Computed values

orthorhombic IrGe (#62), gap: HSE06 | r2SCAN, with independent particles | thickness for an optical density of 3 at 193 nm 42 nm | film's refractive index n at 193 nm 2.57 | film's extinction coefficient k at 193 nm 2.41
monoclinic ordered Ga<sub>0.6</sub>Al<sub>1.4</sub>Se<sub>3</sub> (#8), gap: HSE06 | r2SCAN with the gap of HSE06, with independent particles | thickness for an optical density of 3 at 193 nm 80 nm | film's refractive index n at 193 nm 2.17 | film's extinction coefficient k at 193 nm 1.30
rhombohedral Sc<sub>2</sub>SnSe<sub>4</sub> (#166), gap: HSE06 | r2SCAN+rVV10 with the gap of HSE06, with independent particles | thickness for an optical density of 3 at 193 nm 58 nm | film's refractive index n at 193 nm 1.23 | film's extinction coefficient k at 193 nm 1.92
tetragonal ZnIn<sub>22</sub>SnO<sub>32</sub> (#111), gap: HSE06 | r2SCAN+rVV10, with independent particles | thickness for an optical density of 3 at 193 nm 155 nm | film's refractive index n at 193 nm 2.11 | film's extinction coefficient k at 193 nm 0.68